Computed values

Bi$_{2}$SnZr$_{3}$ in Cmcm by GGA-PBEsol => ΔH$_{f}$ -0.4 eV per atom